The reaction O-H* + Ru(EtCp)2 → O-Ru(EtCp)* + EtCpH (Ru(EtCp)2 = bis(ethylcyclopentadienyl)ruthenium) at a full inhibitor layer of pivalic acid (bound by tBuCOOH + OH* → C5H9O2* + H2O; 2.8 per nm²), less one molecule per cell, on amorphous SiO₂ with 4.1 OH/nm² (10 Pa gas pressure, 1.45 nm² cell) was studied in transition-state theory on rev-vdW-DF2//r2SCAN+rVV10 (remark: not checked against measurements; one patch of a glass that a learned potential made; the separated products may be too high; the slab has a lower form; with estimated vibrations), where its activation energy from the local Arrhenius slope for gaseous product desorption at 250 °C equals 1.20 eV and its log10 of the rate coefficient for desorption of the gaseous product in s⁻¹ at 250 °C equals 6.2.